GGA-PBEsol run on orthorhombic WBa2O5 in Pnma, orthorhombic, under +0.75% shear between [001] and [100] (remark: doubtful) finished: conduction-band effective mass = 1.17 m0
WC run on InScZnO4 in R3m, +2% biaxial strain in the (0001) plane, other dimensions held finished: conduction-band effective mass = 0.24 m0
r²SCAN run on hexagonal krypton in P6_3/mmc, hexagonal finished: conduction-band effective mass = 0.53 m0 [experimental value: Kr (solid, Fm-3m): electron mass 0.5 m_e (from Wannier series of methyl iodide impurity, impurity absorption spectra)]
r2SCAN+rVV10 run on monoclinic benzene chromium tricarbonyl in P2_1/m, monoclinic, under 1 GPa finished: conduction-band effective mass = 2.30 m0
rVV10 run on orthorhombic chlorogermane in Cmc2_1, orthorhombic, biaxially strained by +2% in the (001) plane, cell otherwise fixed finished: conduction-band effective mass = 0.52 m0
r2SCAN+rVV10 run on CS2 in Pnma (remark: doubtful) finished: conduction-band effective mass = 1.62 m0
GGA-PBEsol run on orthorhombic CdBa3O4 in Cmmm, orthorhombic finished: conduction-band effective mass = 0.32 m0
AK13 run on triclinic Ga3ZnAsTe4 in P1, triclinic finished: conduction-band effective mass = 0.22 m0
GGA-PBEsol run on trigonal Mo2W2SSe7 in P3m1, trigonal, (0001)-plane biaxial strain: +0.5% finished: conduction-band effective mass = 0.67 m0
AK13 run on tetragonal Ba4Sb2S in I4/mmm, tetragonal finished: conduction-band effective mass = 0.52 m0
LDA run on monoclinic C14F8S2 in P2_1/c, monoclinic (remark: doubtful: it relaxed to a cell whose proportions differ from the given one's by over 8%) finished: conduction-band effective mass = 2.93 m0
optB88-vdW run on rhombohedral LuAsO3 in R3m, rhombohedral finished: conduction-band effective mass = 0.91 m0
GGA-PBEsol run on triclinic BaSbH in P1, triclinic, (010)-plane biaxial strain: -3% (remark: doubtful: the gap is so narrow that the bands may be inverted) finished: conduction-band effective mass = 0.15 m0
SCAN+rVV10 run on rhombohedral Pb4MgS5 in R-3m, rhombohedral finished: conduction-band effective mass = 0.27 m0
r²SCAN run on cubic strontium aluminum niobate in Fm-3m, cubic, under uniaxial strain of +1.2% in the [111] direction (remark: doubtful: the result may have an error that comes from the set-up or the analysis) finished: conduction-band effective mass = 0.96 m0
TASK run on tetragonal AgCaTeF in P4/nmm, tetragonal, under uniaxial strain of +0.5% in the [001] direction finished: conduction-band effective mass = 0.37 m0
GGA-PBEsol run on monoclinic MgCa3Ge4O12 in Pm, monoclinic finished: conduction-band effective mass = 0.49 m0
rMS-RPBEl run on tetragonal Rb2SBr4 in I4/mmm, tetragonal finished: conduction-band effective mass = 1.09 m0
r2SCAN+D4+SOC run on orthorhombic LiSb3O4Br2 in Amm2, orthorhombic, biaxially strained by +2% in the (100) plane, cell otherwise fixed (remark: doubtful: the result may have an error that comes from the set-up or the analysis) finished: conduction-band effective mass = 0.80 m0
GGA-PBEsol run on SrCu3Ge4O12 in Im-3 (remark: doubtful) finished: conduction-band effective mass = 4.57 m0
r²SCAN run on Cu2HgSiS2Te2 in Fmm2 (remark: doubtful: the gap is so narrow that the bands may be inverted) finished: conduction-band effective mass = 0.16 m0
rVV10 run on hexagonal chloroform in P6_3, hexagonal, under 8 GPa finished: conduction-band effective mass = 1.03 m0
rev-vdW-DF2 run on C2N2Te2 in P212121, at 4 GPa finished: conduction-band effective mass = 1.20 m0
rVV10 run on orthorhombic SnBrI in Pnma, orthorhombic, (001)-plane biaxial strain: +1.5% finished: conduction-band effective mass = 0.41 m0